Computed values

| Crystal | Case | Functional | Remark | Result |
|---|---|---|---|---|
| fcc copper(111) electrodes sandwiching roughly 10 Å of melt-quenched Ti2ON | minimum energy among 3 small samples, stack listed from the bottom, parallel close-packed rows, electrodes aligned with each other | DFT-r2SCAN | a learned potential made the glass | mean Bader charge of the interlayer's N atoms -1.70 e; mean Bader charge of the interlayer's Ti atoms 1.69 e; mean Bader charge of the interlayer's O atoms -1.34 e |
| C11b-WSi2(110)/N (7.1 nm⁻²)/C11b-WSi2(110) stack | stack given from the bottom upwards, close-packed rows aligned | DFT-r2SCAN | an idealized interface; a lower structure may exist | mean Bader charge of the interlayer's N atoms -2.25 e; shortest N-Si distance 1.71 Å; shortest N-W distance 2.09 Å |